Computed values

## reaction Ru(CO)2* → Ru(CO)* + CO* on Ru/Si-terminated CsCl-type RuSi(110) precovered with 8.2 SiCl per nm², in-plane cell area 0.97 nm²
harmonic transition-state theory on optB88-vdW//rev-vdW-DF2 results
remark: the same calculation in rev-vdW-DF2 missed its lab check on clean surfaces' barriers; the layer rearranges into a higher form than its reference, and a lower one may exist; the layer rearranges into a lower form than its reference; the layer has a lower arrangement that the search missed; the barrier may be too high, as the path starts above the reactants' lowest state; the surface itself rearranges; the search may have missed a lower arrangement of the layer; the layer is metastable; no saddle was found on the path
log10 kb (s⁻¹ per site, unit coverages) at 300 °C: -15.5

## reaction Ni(CH2CHCH2)(Cp)* + O* → Ni(CH2CHCH2)* + cyclo[CH(O)CHCHCHCH]* on Ni(111)
harmonic transition-state theory on RPBE//rev-vdW-DF2 results
remark: the path may rise further; only an estimate, as no saddle converged
log10 kb (s⁻¹ per site, unit coverages) at 300 °C: 7.4

## AlBrCl3(ads) → AlCl3(ads) + Br(ads) on Al-terminated D023-ZrAl3(110)
harmonic transition-state theory on r2SCAN+rVV10//rev-vdW-DF2 results
remark: the same calculation in rev-vdW-DF2 missed its lab check on barriers; no saddle, as the path falls straight to the products; a reactant or product has no intact minimum
log10 kb (s⁻¹ per site, unit coverages) at 300 °C: 7.2

## the reaction BH3* → BH2* + H* on Mo(110) precovered with 10.7 O per nm², 1.12 nm² cell
harmonic transition-state theory on optB88-vdW//rev-vdW-DF2 results
remark: the same calculation in rev-vdW-DF2 missed its lab check on clean surfaces' barriers; the layer rearranges into a higher form than its reference, and a lower one may exist; the layer rearranges into a lower form than its reference; the layer has a lower arrangement that the search missed
log10 kb (s⁻¹ per site, unit coverages) at 300 °C: 10.1